Calculated properties

tetragonal La$_3$PdIn$_{11}$ [P4/mmm] / r²SCAN / number of 5d electrons per lanthanum atom in filled states 2.5 / mean energy of the filled lanthanum 5d states measured from the Fermi level -2.20 eV / number of 4f electrons per lanthanum atom in filled states 0.1 / mean energy of the filled lanthanum 4f states measured from the Fermi level -1.17 eV / number of 4d electrons per palladium atom in filled states 9.3 / mean energy of the filled palladium 4d states measured from the Fermi level -3.55 eV
orthorhombic Ba$_{10}$Ta$_{10}$O$_{21}$N$_9$ [Pmmm] / r²SCAN / number of 2p electrons per nitrogen atom in filled states 4.3 / mean energy of the filled nitrogen 2p states measured from the Fermi level -2.83 eV